In-Zn-O in the amorphous phase (In:Zn at. ratio 5:1), In atom (bonded to 5 O and 1 H; to 6 O without the defect; 2.05 Å from the defect) at an O vacancy holding two H (charge 0; as two H on metals; the missing O was bonded to 3 In; nearest metals In at 2.0 Å, In at 2.1 Å, In at 2.2 Å, In at 3.3 Å and Zn at 3.3 Å) by LAK on r2SCAN geometries (remark: such values missed their lab check, which had only other elements; a learned potential made the glass) => indium-115 quadrupolar coupling C_Q -167 MHz
amorphous In-Ga-Zn oxide (In:Ga:Zn = 10:1:1), In atom (bonded to 5 O at 2.04 to 2.15 Å), defect-free, quenched sample 5 by HSE06 on r2SCAN geometries (remark: such values missed their lab check, which had only other elements; a learned potential made the glass) => indium-115 quadrupolar coupling C_Q 175 MHz
In-Zn-O in the amorphous phase (In:Zn at. ratio 2:1), In atom (bonded to 6 O; 3.48 Å from the defect) at interstitial H (charge +1; as a hydroxyl; nearest metals In at 2.6 Å, In at 2.6 Å, In at 2.9 Å, In at 3.4 Å and In at 3.5 Å) by LAK on r2SCAN geometries (remark: such values missed their lab check, which had only other elements; a learned potential made the glass) => indium-115 quadrupolar coupling C_Q 149 MHz
amorphous In2O3, In atom (bonded to 6 O; 3.76 Å from the defect) at an O vacancy holding two H (charge +2; as one H on metal and a hydroxyl; the missing O was bonded to 4 In; nearest metals In at 2.1 Å, In at 2.1 Å, In at 2.4 Å, In at 2.6 Å and In at 3.5 Å) by LAK on r2SCAN geometries (remark: such values missed their lab check, which had only other elements; a learned potential made the glass) => indium-115 quadrupolar coupling C_Q 162 MHz